Calculated properties

VASP (PBE) gives type-B CoSi2 on silicon doped at 2.5 × 10²⁰ cm⁻³ with boron occupying 2/3 of the sites in plane 1 an EF depth into the slab bands of 0.16 eV, a log₁₀(n-type contact resistivity ρc) of -8.19 Ω cm² and a base-10 logarithm of the contact resistivity to p-type material of -9.24 Ω cm².